DFT-PBEsol run on FeO6Pb2Ta (Fm-3m, no. 225), ε = +3% along [111], all other strain components zero (remark: not the ground state) finished: total magnetic moment per atom = 0.50 μB per atom
DFT-PBE run on MnSb2W (P-3m1, no. 164), at 3 GPa finished: total magnetic moment per atom = 0.78 μB per atom
DFT-PBEsol run on InMn2Sb (P-6m2, no. 187) finished: total magnetic moment per atom = 1.13 μB per atom
DFT-PBEsol run on NbO8TiV2 (Cmm2, no. 35) finished: total magnetic moment per atom = 0.25 μB per atom
DFT (LDA) run on LaMnOSb (P4/nmm, no. 129) (remark: not the ground state) finished: total magnetic moment per atom = 0.79 μB per atom
DFT-r2SCAN run on Cr2O5Rb4 (Cm, no. 8) finished: total magnetic moment per atom = 0.00 μB per atom
DFT (LDA) run on L21 MnNi2Sn, biaxially strained by -1.6% in the (111) plane finished: total magnetic moment per atom = 0.91 μB per atom; vs experiment: unstrained MnNi2Sn (L2_1 Heusler, Fm-3m): saturation moment per atom 0.995 μB
SCAN run on Mn3Sn2Ti3 (P-6m2, no. 187) (remark: doubtful) finished: total magnetic moment per atom = 0.79 μB per atom
DFT (LDA) run on Ni (I4/mmm) finished: total magnetic moment per atom = 0.53 μB per atom; vs experiment: Ni (fcc, Fm-3m): saturation moment per atom 0.6 μB
DFT-PBE run on hcp Co finished: total magnetic moment per atom = 1.62 μB per atom; vs experiment: saturation moment per atom 1.71 μB (hcp)
DFT-PBEsol run on O4TaTi (P-421m, no. 113), biaxially strained by -2.25% in the (001) plane finished: total magnetic moment per atom = 0.16 μB per atom
DFT-PBE run on NbO4V (Cmmm, no. 65) finished: total magnetic moment per atom = 0.32 μB per atom
AM05 run on B20 MnSi (P213, no. 198), +3% uniaxial strain parallel to [110] finished: total magnetic moment per atom = 0.46 μB per atom; vs experiment: unstrained MnSi (P213): saturation moment per atom 0.2 μB (below Curie temperature)
optB88-vdW run on CoI4K2 (P21/m, no. 11), +1.6% biaxial (001) strain at constant perpendicular cell length finished: total magnetic moment per atom = 0.43 μB per atom
WC run on Co5Cu (P-62m, no. 189), +3.6% uniaxial strain parallel to [1-100] finished: total magnetic moment per atom = 1.34 μB per atom
optB88-vdW run on Co3Th (R-3m, no. 166), biaxially strained by +1% in the (0001) plane finished: total magnetic moment per atom = 0.11 μB per atom